When lithium magnesium germanate (space group Pmn2_1) is calculated with r2SCAN, the bulk modulus is 91 GPa.